Computed values

## LaAg₇Al₅ [Imm2]
r²SCAN results
bulk modulus: 96 GPa

## Zr₄As₃ [I4̄3d]
r²SCAN results
density: 7.20 g/cm³
energy above competing phases: 62 meV/atom
cohesive energy: 5.66 eV/atom
states at Fermi level: 0.62 per eV per atom

## chalcopyrite cadmium germanium diarsenide
HSEsol results
calculated least direct gap: 0.54 eV
density: 5.67 g/cm³
energy above competing phases: -22 meV/atom
expt.: band gap 0.53 eV (0 K), density 5.6 g/cm³ (chalcopyrite, 298 K, crystalline)

## ordered In₀.₅Ga₀.₅Te [R3m]
HSE06 results
calculated band gap: 1.82 eV

## Sr₂NdN₂Cl [P3̄m1]
vdW-DF-cx results
density: 5.23 g/cm³
energy above competing phases: 26 meV/atom

## ζ-divanadium pentoxide [C2/m]
r²SCAN+U results
bulk modulus: 64 GPa
expt.: V2O5 (Pmmn): bulk modulus 50 GPa

## CeZr₃C₂N₂ [P2₁/m]
PBEsol results
shear modulus: 144 GPa
Young's modulus: 354 GPa

## HfTa3C4 [Pm-3m]
r²SCAN results
shear modulus: 228 GPa
Young's modulus: 551 GPa

## In7Zr10N15 [P-3m1]
PBEsol results
volume: 15.1 Å³/atom

## NiAl6TiO12 [R3]
HSE06 results
calculated band gap: 4.27 eV

## Cs2BeTi3O8 [P21]
HSE06 results
calculated least direct gap: 4.38 eV
calculated band gap with spin-orbit coupling: 4.38 eV

## Hf₅Pt₂Cu₃In₃Sn₂ [Cm]
r²SCAN+rVV10 results
net magnetic moment: 0.00 μB/atom

## Co3AuGa2 [Pmma], (001) surface, slab: large
r²SCAN results
adsorption energy of COOH by r2SCAN: -1.04 eV
adsorption energy of HCOO by r2SCAN: -1.88 eV
adsorption energy of COOH less that of HCOO by r2SCAN: 0.84 eV

## hafnium silicon telluride [P3̄m1]
r²SCAN+D4 results
formation energy: -0.65 eV/atom

## V₂CSe₂ [P3̄m1]
r²SCAN results
calculated band gap: 0.00 eV

## Tl₄TiS₄ [P4̄3m]
DD-r²SCANH with spin-orbit coupling results
excess of the least direct gap over the band gap by DD-r2SCANH: 0.27 eV

## Co₅NiGeSi [Pmmn]
r²SCAN results
largest atomic moment: 1.71 μB
magnetisation: 1.00 T
size of the spin polarisation at Fermi level: 46 %
lead of parallel spins over the best other order: 60 meV per magnetic atom

## (112̄0) TiRu₃Al₂ surface [P3̄m1], sites: 1
RPA, on RPBE's structures results
adsorption energy of F in the RPA: -1.20 eV

## ordered Mn₂Ga₀.₅Al₀.₅C [P6̄m2]
r²SCAN results
density: 6.25 g/cm³
energy above competing phases: 0 meV/atom
cohesive energy: 4.51 eV/atom
states at Fermi level: 0.36 per eV per atom

## (001) Li₂Pt₈Cu₅ surface [P2/m]
r²SCAN results
surface energy: 0.82 J/m2

## Be₄B₆O₁₃ [P3]
HSE06 results
calculated least direct gap: 7.94 eV
density: 2.76 g/cm³
energy above competing phases: 107 meV/atom

## Li10BaLa4Al4SiO20 [I-42m]
HSE06 results
formation energy: -2.82 eV/atom

## CsZr₄Ga₂Sb₂ [Cmmm]
r²SCAN results
surface energy of the lowest termination of the easiest face: 0.27 J/m²
work function of the lowest termination of the easiest face: 1.73 eV

## Cs2Cu2SnS4 [Fddd]
r²SCAN+rVV10 results
bulk modulus: 19 GPa